Calculations on VHf2NbC4 (space group C2/m) with DFT (PBEsol) (remark: without LO-TO splitting) yield a highest zone-center phonon frequency of 721 cm⁻¹.
Calculations on a (001)-oriented surface of Sc2CuS (space group Cmcm) (thickness t = 11.2 Å) with r2SCAN+D3(BJ)-ATM yield a density of states within about 0.2 eV of the Fermi level of 0.562 states/eV per atom.
Calculations on a neutral iron vacancy in a sheet of FePd2O6 (36-atom host supercell) with HSE06 hybrid DFT (remark: doubtful) yield an electron affinity of 7.31 eV.
Calculations on a (010)-oriented surface of Pd5Sn2 (space group Ibam) (thickness t = 12.5 Å) with HISS (remark: doubtful) yield a density of states within about 0.2 eV of the Fermi level of 0.350 states/eV per atom.
Calculations on a (110)-oriented surface of Nb2MoZn (space group P4/mmm) (thickness t = 6.9 Å) with r2SCAN meta-GGA yield a computed band gap of 0.00 eV.
With N12-SX, we obtain for Sb substituting for P in a sheet of AgP2VS6 (1 in 4) (remark: not the ground state) a computed widest gap near the Fermi level of 1.906 eV, a computed gap between filled and empty levels of 1.906 eV, a net spin moment of the cell of 4 μB and a largest spin moment on one atom of 1.800 μB.
Calculations on neutral titanium on the sodium site in Na2Ti6O13 (space group C2/m) (42-atom supercell, elemental reference states) with vdW-DF2 (remark: doubtful: it includes the strain energy of another functional's geometry) yield a formation energy of 1.29 eV.
With HISS, we obtain for tin-site indium in Fe3SnC (space group Pm-3m) (substituted fraction x = 1/8) (remark: doubtful) a net spin moment of the cell of 47.14 μB.
With revTPSS, we obtain for a neutral vanadium vacancy in VWCr2 (space group Fm-3m) (32-atom supercell, elemental reference states) (remark: doubtful: it includes the strain energy of another functional's geometry) a formation energy of 5.08 eV.
With OFR2, we obtain for NbPdCu4 (space group F-43m) a density of states within about 0.4 eV of the Fermi level of 0.539 states/eV per atom.
With r2SCAN meta-GGA, we obtain for Hf3TiZr4O4 (space group P3m1) a density of states within about 0.4 eV of the Fermi level of 0.296 states/eV per atom, a shear modulus (Hill average) of 106.0 GPa, a Young's modulus (Hill average) of 265.6 GPa, an elastic constant C11 of 325.1 GPa, an elastic constant C12 of 95.73 GPa and an elastic constant C13 of 115.2 GPa.
With SevenNet-l3i5 (machine-learned potential), we obtain for NaLiTeF6 (space group P312) a highest zone-centre vibration of the computed cell of 479.3 cm⁻¹.
With r2SCAN meta-GGA, we obtain for the (110) surface of VMnGa (space group I4mm) (12.6 Å film) a work function of 4.72 eV.
With DFT (PBEsol), we obtain for magnesium-site gold in MgVO3 (space group Cmcm) (substituted fraction x = 1/6) a net spin moment of the cell of 5 μB and a largest spin moment on one atom of 0.739 μB.
Calculations on a neutral tellurium vacancy (4-fold site) in SrScCuTe3 (space group P2_1/m) (24-atom host supercell) with r2SCAN meta-GGA yield a mean outward shift of the defect site's first shell of neighbours of -0.375 Å and a largest shift of a host atom of 1.243 Å.
With MEAM (force field), we obtain for MnFe3Ni6 (space group P21/m) a shear modulus (Hill average) of 71.48 GPa, a Young's modulus (Hill average) of 188.9 GPa, a Poisson's ratio (Hill average) of 0.322, a longitudinal speed of sound in a polycrystal of 5.709 km/s, a transverse speed of sound in a polycrystal of 2.928 km/s and an elastic Debye temperature of 433.3 K.